Computed values

## gallium antimonide in F-43m, PKA on the Sb sublattice, bonded to 4 Ga, 144-atom cell at 0 K, kicked about 3° off [111], 68° from pointing at a bonded neighbour, on a line that passes 2.3 Å from the Ga atom 4.5 Å ahead, one trajectory after a recoil of 14.3 eV
r2SCAN molecular dynamics results
number of surviving Ga vacancies: 1
number of surviving Sb vacancies: 0.00
final N_int + N_off-site + N_antisite: 2
number of atoms relocated to another lattice site of their own species: 0.00
distance between the initial and final positions of the primary knock-on atom (PKA): 5.2 Å